DFT results

Rh adatom on Ir(110) by r2SCAN+rVV10 (remark: this method missed its lab check on metal adatoms; the program warned about an electronic state; the slab's magnetism may be an artefact) => adsorption energy relative to the free atom (negative = bound) -5.698 eV
single Co adatom on one layer of pseudomorphic Ti on Ta(110) by r2SCAN+rVV10 (remark: this method missed its lab check on metal adatoms; functionals disagree on its spin; the added element's arrangement is assumed) => adsorption energy relative to the free atom (negative = bound) -4.284 eV
a single Cu adatom on Ru(0001) with Pt in a quarter of its top layer by PBEsol (remark: the same calculation in r2SCAN+rVV10 missed its lab check on metal adatoms; the added element's arrangement is assumed) => adsorption energy relative to the free atom (negative = bound) -3.527 eV
a single Ir adatom on Cu(111) under 1.5% of biaxial tension by r2SCAN+rVV10 (remark: this method missed its lab check on metal adatoms; functionals disagree on its spin) => adsorption energy relative to the free atom (negative = bound) -4.220 eV
a single Mo adatom on fcc Co(111) by r2SCAN+rVV10 (remark: this method missed its lab check on metal adatoms) => adsorption energy relative to the free atom (negative = bound) -3.590 eV
single In adatom on clean InAs(110) by rev-vdW-DF2 (remark: the same calculation in r2SCAN+rVV10 missed its lab check on metal adatoms) => adsorption energy relative to the free atom (negative = bound) -1.913 eV
single copper adatom on Mo(110) whose surface layer is a quarter Mn by RPBE (remark: the same calculation in r2SCAN+rVV10 missed its lab check on metal adatoms; the added element's arrangement is assumed) => adsorption energy relative to the free atom (negative = bound) -2.922 eV
Ir adatom on Al(111) by r2SCAN+rVV10 (remark: this method missed its lab check on metal adatoms; the adatom is metastable, as it's lower once it enters or rearranges the surface) => adsorption energy relative to the free atom (negative = bound) -6.720 eV
a single Ru adatom on W(110) with Ru in a quarter of its top layer by r2SCAN+rVV10 (remark: this method missed its lab check on metal adatoms; the added element's arrangement is assumed) => adsorption energy relative to the free atom (negative = bound) -6.553 eV
a single Cl adatom on bare TiN(111), ending in Ti by RPBE (remark: not checked against measurements; the program warned about an electronic state; the slab's magnetism may be an artefact) => adsorption energy relative to the free atom (negative = bound) -4.737 eV
isolated Rh adatom on Rh(111) with 0.25 ML of Ta substituted into the surface layer by r2SCAN+rVV10 (remark: this method missed its lab check on metal adatoms; the program warned about an electronic state; the slab's magnetism may be an artefact; the added element's arrangement is assumed) => adsorption energy relative to the free atom (negative = bound) -4.943 eV
single Zr adatom on clean Si(100)-p(2×2) with buckled dimers by r2SCAN+rVV10 (remark: this method missed its lab check on metal adatoms) => adsorption energy relative to the free atom (negative = bound) -6.273 eV
isolated Pt adatom on clean β-Mo2N(001) by r2SCAN+rVV10 (remark: this method missed its lab check on metal adatoms; the slab's magnetism may be an artefact) => adsorption energy relative to the free atom (negative = bound) -6.126 eV
one adsorbed niobium atom on the (110) surface of Nb by r2SCAN+rVV10 (remark: this method missed its lab check on metal adatoms; functionals disagree on its spin) => adsorption energy relative to the free atom (negative = bound) -5.354 eV
single Mo adatom on clean MgO(100) by rev-vdW-DF2 (remark: the same calculation in r2SCAN+rVV10 missed its lab check on metal adatoms) => adsorption energy relative to the free atom (negative = bound) -0.596 eV
Au_1 on monolayer MoS2 by rev-vdW-DF2 (remark: the same calculation in r2SCAN+rVV10 missed its lab check on metal adatoms) => adsorption energy relative to the free atom (negative = bound) -0.905 eV